First-principles data

NiAs-type vanadium phosphide by PBEsol => formation energy -0.91 eV per atom; vs measured: formation enthalpy = -255.2 kJ/mol (298 K)
AuIn3 in P63/mmc by PET-OMat-S (machine-learned potential) => formation energy -0.06 eV per atom
IrMo2Al in P4/mmm by LDA (remark: doubtful: it includes the strain energy of another functional's geometry) => formation energy -0.20 eV per atom
IrPtNi2Si4 in Pm by SevenNet-l3i5 (machine-learned potential) => formation energy -0.61 eV per atom
TaWO4 in Cmmm by PBE (remark: doubtful: it includes the strain energy of another functional's geometry) => formation energy -2.16 eV per atom
BiSb2S3 in P3m1 by r2SCAN+rVV10 (remark: doubtful: it includes the strain energy of another functional's geometry) => formation energy -0.30 eV per atom
beta-tridymite silicon dioxide in P63/mmc by MACE-MPA-0 (machine-learned potential) => formation energy -2.97 eV per atom; vs measured: SiO2 (alpha quartz, P3121): formation enthalpy = -910.94 kJ/mol
rock-salt zirconium monocarbide by PET-MAD-S 1.6 (machine-learned potential) => formation energy -1.05 eV per atom; vs measured: formation enthalpy = -44.4 kcal/mol (298 K)
ordered HgS0.5Se0.5 in P3m1 by PBEsol+SOC (remark: doubtful: it includes the strain energy of another functional's geometry) => formation energy -0.17 eV per atom
rock-salt aluminum arsenide in Fm-3m by PBEsol => formation energy -0.23 eV per atom; vs measured: AlAs (F-43m): formation enthalpy = -120 kJ/mol, or -0.6 eV/atom
BiGaO3 in R3c by PBE (remark: doubtful: it includes the strain energy of another functional's geometry) => formation energy -1.43 eV per atom
Fe2CoPd2Ni3 in C2/m by SevenNet-0 (machine-learned potential) => formation energy 0.04 eV per atom
Pb5C2Ge2Sn in R3m by rSCAN (remark: doubtful: it includes the strain energy of another functional's geometry) => formation energy 0.85 eV per atom
TiMoSi4 in P21/m by r²SCAN => formation energy -0.31 eV per atom
NaLiNbS2 in P3m1 by PBEsol (remark: doubtful: it includes the strain energy of another functional's geometry) => formation energy -0.94 eV per atom
TbFe2Al10 in Cmcm by PBE => formation energy -0.36 eV per atom
TiV2NbO8 in Immm by PBEsol => formation energy -2.68 eV per atom
ordered PbS0.5Se0.5 in R-3m by LAK (remark: doubtful: it includes the strain energy of another functional's geometry) => formation energy -0.73 eV per atom
Ba2ZrTiO6 in Fm-3m by optB88-vdW => formation energy -3.74 eV per atom
Mg3CdNi2Te6 in Pm by PBE => formation energy -0.42 eV per atom
SnCSi in C2/m by PET-OMat-S (machine-learned potential) => formation energy 0.48 eV per atom
A15 Mo3Pt by optB88-vdW (remark: doubtful: it includes the strain energy of another functional's geometry) => formation energy -0.08 eV per atom
SrCeCuO4 in I4mm by rVV10 (remark: doubtful: it includes the strain energy of another functional's geometry) => formation energy -2.56 eV per atom
BaAu2 in P6/mmm by TPSS => formation energy -0.65 eV per atom